{"formula": "tetragonal LaPd5Al2", "sg": "I4/mmm", "xc": "r2SCAN+D3(BJ)-ATM+SOC", "density of states within about 0.4 eV of the Fermi level [states/eV per atom]": 0.284}
{"formula": "IrCuAl6", "sg": "P4/mmm", "case": "Mn substituting for Cu, 1 in 4", "xc": "HSE06", "density of states within about 0.4 eV of the Fermi level [states/eV per atom]": 0.331, "spin polarisation near the Fermi level [%]": 3.51, "largest spin moment on one atom [μB]": 3.980}
{"formula": "(100) tetragonal BeCdSn2As4 surface", "sg": "I-4", "case": "slab thickness = 5.8 Å", "xc": "PBEsol", "theoretical band gap [eV]": 0.4}
{"formula": "(11-20) rhombohedral BaSrPtGe surface", "sg": "R3m", "case": "slab thickness = 4.4 Å", "xc": "HSE12s", "remark": "doubtful: it includes the strain energy of another functional's geometry", "surface energy [J/m²]": 0.6}
{"formula": "orthorhombic HfNb6MoN8", "sg": "Pmm2", "case": "vanadium at the Nb position (site 3 of 6), site fraction 1/12", "xc": "r2SCAN", "substitution energy [eV]": 0.4}
{"formula": "(100) tetragonal YPt2Cu surface", "sg": "I4/mmm", "case": "slab thickness = 6.1 Å", "xc": "PBEsol", "remark": "doubtful", "density of states within about 0.2 eV of the Fermi level [states/eV per atom]": 0.523}
{"formula": "orthorhombic Ta2Ni5", "sg": "Ibam", "xc": "PBEsol", "theoretical band gap [eV]": 0.0}
{"formula": "orthorhombic Hf3AlN", "sg": "Cmcm", "case": "Ta at the Hf position (15-fold site), site fraction 1/18", "xc": "r2SCAN+SOC", "remark": "doubtful: it includes the strain energy of another functional's geometry", "substitution energy [eV]": 0.6}